{"compound": "unsupported 2-cation-layer HfO2 (101) slab cleaved from the tetragonal P42/nmc phase", "system": "indexed on a 3.6 × 3.6 × 5.2 Å cell, with 4 × (O replaced by 2 F) on each face per 45 Å² cell", "method": "r²SCAN+rVV10", "remark": "not checked against measurements; the film left that phase as it relaxed, and what it became depends on the search; the phase may yet survive in DFT", "layer-averaged bond length for cation layer 1 (layer 1 outermost, both faces averaged) [Å]": 2.073}
{"compound": "free-standing (101) slab of polar orthorhombic (Pca21) ZrO2 with 8 cation layers", "system": "polar axis c, at +3% biaxial strain, with 1 × (OH⁻ added on the positive face and H⁺ added on the negative face) per 39 Å² cell", "method": "r²SCAN+rVV10", "remark": "not checked against measurements", "average nearest-neighbour bond length in cation plane 1 starting from the polarisation's positive face [Å]": 2.106, "average nearest-neighbour bond length in cation plane 2 starting from the polarisation's positive face [Å]": 2.134, "average nearest-neighbour bond length in cation plane 3 starting from the polarisation's positive face [Å]": 2.160, "average nearest-neighbour bond length in cation plane 4 starting from the polarisation's positive face [Å]": 2.160, "average nearest-neighbour bond length in cation plane 5 starting from the polarisation's positive face [Å]": 2.162, "average nearest-neighbour bond length in cation plane 6 starting from the polarisation's positive face [Å]": 2.157}
{"compound": "isolated slab with 6 metal-atom layers built from bulk P21/c Hf0.5Zr0.5O2 in the (100) orientation", "system": "Hf and Zr in alternate planes, with 2 NH3 taken up on each face per 27 Å² cell", "method": "r²SCAN+rVV10", "remark": "not checked against measurements", "layer-averaged bond length for cation layer 1 (layer 1 outermost, both faces averaged) [Å]": 2.150, "layer-averaged bond length for cation layer 2 (layer 1 outermost, both faces averaged) [Å]": 2.132, "layer-averaged bond length for cation layer 3 (layer 1 outermost, both faces averaged) [Å]": 2.134}